| compound | space group | case | theory | result |
|---|---|---|---|---|
| FeB-type hafnium monosilicide | - | under 7.5 GPa | r²SCAN | maximum first-shell Si–neighbour separation r_max 2.835 Å; ΔV/V -4.236 % |
| tetragonal MgPt2Al | I4/mmm | - | MACE-MPA-0 (machine-learned potential) | shear modulus (VRH average) 57.13 GPa; Hill-averaged Young's modulus 153.2 GPa; second-order elastic constant C11 226.7 GPa; second-order elastic constant C12 109.9 GPa; second-order elastic constant C13 143.0 GPa; second-order elastic constant C33 203.6 GPa |